With optB88-vdW//rev-vdW-DF2, we obtain for the conversion of Ta(CH3O)2(NH3)* to Ta(CH3OH)(CH3O)(NH2)* on N-terminated ε-TaN(10-11) (remark: the same calculation in rev-vdW-DF2 missed its lab check) an activation barrier from the adsorbed reactant of 1.26 eV.
With RPBE//rev-vdW-DF2, we obtain for dissociation of adsorbed CHCC into CCC* and H* on Al-terminated Al3Ta(110) an activation barrier from the adsorbed reactant of 1.90 eV.
Calculations on the reaction Al(iPr-amd)(C2H5)2* → Al(iPr-amd)(C2H5)* + C2H5* on Al-terminated θ-CuAl2(001) (iPr-amd: N,N'-diisopropylacetamidinate) with rev-vdW-DF2 (remark: this method missed its lab check) yield an activation barrier from the adsorbed reactant of 0.71 eV and an energy of the transition state relative to the gas-phase reactant of -0.29 eV.
With r²SCAN+rVV10//rev-vdW-DF2, we obtain for the reaction cyclo[CH2CH2CH2CH2CH]* → cyclo[CH2CH2CH2CHCH]* + H* on Si-terminated CoSi2(111) (remark: the same calculation in rev-vdW-DF2 missed its lab check) an activation barrier from the adsorbed reactant of 1.08 eV.
With r²SCAN+rVV10//rev-vdW-DF2, we obtain for the dissociation of adsorbed Rh(CH2CHCH2)3 into adsorbed Rh(CH2CHCH2)2(CH2CHCH) and H on NH-precovered Rh(111) (5.7 NH per nm²) (cell cross-section 1.57 nm^2) (remark: the same calculation in rev-vdW-DF2 missed its lab check on clean surfaces' barriers; the barrier may be too low, as DFT didn't follow the whole path; DFT didn't follow the whole path; the slab's lower magnetic state isn't used) an activation barrier from the adsorbed reactant of 0.68 eV.
Calculations on the reaction CH3C(CH)CC(CH2)CH3* → CH3C(CH)CC(CH)CH3* + H* on Ru(10-11) with rev-vdW-DF2 (remark: this method missed its lab check) yield an activation barrier from the adsorbed reactant of 0.43 eV.
With optB88-vdW//rev-vdW-DF2, we obtain for RhH(PF3)3(ads) → RhH(PF3)2(ads) + PF3(ads) on RhSi(011) with Si termination, MnP structure type, axes b < a < c (remark: the same calculation in rev-vdW-DF2 missed its lab check) an activation barrier from the adsorbed reactant of 0.34 eV.
With r²SCAN+rVV10//rev-vdW-DF2, we obtain for the reaction Co(iPr-dad)* → Co* + iPr-dad* on Al/Co-terminated CoAl(110) (iPr-dad: 1,4-diisopropyl-1,4-diazabutadiene) (remark: the same calculation in rev-vdW-DF2 missed its lab check; the energy of spin polarization is rev-vdW-DF2's; the program warned about an electronic state; may be too high, as its change with spin is borrowed; DFT didn't follow the whole path; the slab's lower magnetic state isn't used) an activation barrier from the adsorbed reactant of 1.21 eV.
With optB88-vdW//rev-vdW-DF2, we obtain for N2* → 2 N* on Ni/Si-terminated NiSi(111) (remark: the same calculation in rev-vdW-DF2 missed its lab check) an activation barrier from the adsorbed reactant of 1.00 eV and an energy of the transition state relative to the gas-phase reactant of 0.76 eV.
With optB88-vdW//rev-vdW-DF2, we obtain for SiFI2* → SiFI* + I* on the Si-terminated (10-11) surface of hexagonal MoSi2 (remark: the same calculation in rev-vdW-DF2 missed its lab check; an adsorbate has partly split; the surface itself rearranges) an activation barrier from the adsorbed reactant of 0.14 eV.
With r²SCAN+rVV10//rev-vdW-DF2, we obtain for the elementary step CH3CHCH3* → CH3CCH3* + H* over the silicon-terminated (021) facet of C49-phase TiSi2 (axis convention a < c < b) (remark: the same calculation in rev-vdW-DF2 missed its lab check; the saddle has no imaginary mode on a rigid slab) an activation barrier from the adsorbed reactant of 1.13 eV.
With RPBE//rev-vdW-DF2, we obtain for SiCH3(ads) → CH3(ads) + Si(ads) on the Ir(111) surface an activation barrier from the adsorbed reactant of 1.72 eV.
With RPBE//rev-vdW-DF2, we obtain for SiHCl(ads) → SiCl(ads) + H(ads) on the Ni(111) surface (remark: the saddle is mainly another motion than the bond's breaking; the top lies below the separated reactants or products) an activation barrier from the adsorbed reactant of -0.06 eV.
With optB88-vdW//rev-vdW-DF2, we obtain for the reaction MoOCl3* → MoCl3* + O* on Mo(110) (remark: the same calculation in rev-vdW-DF2 missed its lab check; it probably has a faster way to split; further bonds break past the saddle) an activation barrier from the adsorbed reactant of 0.53 eV and an energy of the transition state relative to the gas-phase reactant of -4.75 eV.
Calculations on dissociation of adsorbed AlCl3I into adsorbed AlCl2I and an adsorbed Cl atom on Al-terminated γ-TiAl(110) with RPBE//rev-vdW-DF2 (remark: only an estimate, as no saddle converged) yield an activation barrier from the adsorbed reactant of 0.76 eV.
Calculations on CF3C(O)O(ads) → CF2C(O)O(ads) + F(ads) on the Cu(111) surface with optB88-vdW//rev-vdW-DF2 (remark: the same calculation in rev-vdW-DF2 missed its lab check) yield an activation barrier from the adsorbed reactant of 1.28 eV.
Calculations on the reaction AlHI* → AlI* + H* on Al/Ni-terminated NiAl(110) with r²SCAN+rVV10//rev-vdW-DF2 (remark: the same calculation in rev-vdW-DF2 missed its lab check) yield an activation barrier from the adsorbed reactant of 0.06 eV.
Calculations on the reaction HN(CH3)2* → N(CH3)2* + H* on Si-terminated PtSi(011) (axes b < a < c) with rev-vdW-DF2 (remark: this method missed its lab check) yield an activation barrier from the adsorbed reactant of 0.91 eV and an energy of the transition state relative to the gas-phase reactant of -0.76 eV.
With RPBE//rev-vdW-DF2, we obtain for Al(CH3)2ClF(ads) → Al(CH3)ClF(ads) + CH3(ads) on Al3Ti(110) with Al termination an activation barrier from the adsorbed reactant of 1.14 eV.
Calculations on the step c-[C(CH)CCHCHCH](ad) → c-[C(CH)CCCHCH](ad) + H(ad) on the Si-terminated (011) facet of IrSi (b < a < c) with rev-vdW-DF2 (remark: this method missed its lab check) yield an activation barrier from the adsorbed reactant of 1.22 eV.
Calculations on scission of chemisorbed SiCl3F into adsorbed SiCl3 and adsorbed F on CsCl-type RuSi(110) with Ru/Si termination with rev-vdW-DF2 (remark: this method missed its lab check; the path may rise further; only an estimate, as no saddle converged) yield an activation barrier from the adsorbed reactant of 0.70 eV and an energy of the transition state relative to the gas-phase reactant of 0.30 eV.
Calculations on the fragmentation of adsorbed SiF2N(CH3)2 into N(CH3)2 and SiF2 adspecies on Si-terminated t-WSi2(112) with rev-vdW-DF2 (remark: this method missed its lab check) yield an activation barrier from the adsorbed reactant of 0.67 eV.
With rev-vdW-DF2, we obtain for dissociation of adsorbed CH3CH2C into CH3CHC* and H* on Si-terminated TaSi2(10-12) (remark: this method missed its lab check) an activation barrier from the adsorbed reactant of 0.75 eV.
With RPBE//rev-vdW-DF2, we obtain for the reaction Ti(CH3CH(CH3)O)(NH3)* → Ti(CH3CH(CH3)O)(NH2)* + H* on N/Ti-terminated TiN(100) (remark: the barrier may be too low, as DFT didn't follow the whole path) an activation barrier from the adsorbed reactant of 0.39 eV.